Simulation summary

Task: estimate the Stillinger-Weber (force field) result for wurtzite CdTe (P63mc).
Answer: Hill-averaged shear modulus G_H 19.94 GPa, Young's modulus (Voigt–Reuss–Hill average) 51.76 GPa, C11 70.58 GPa, C12 30.35 GPa, C13 26.96 GPa and C33 73.95 GPa
Experiment gives CdTe (F-43m) a shear modulus of 14.2 GPa. Experiment gives CdTe (cubic, F-43m) a Young's modulus of 36.52 GPa.

Task: estimate the PBEsol result for Pt2Pd2Fe3Co3 (Pmn2_1, #31) ((2,2) superlattice).
Answer: net spin moment 1.5 μB per atom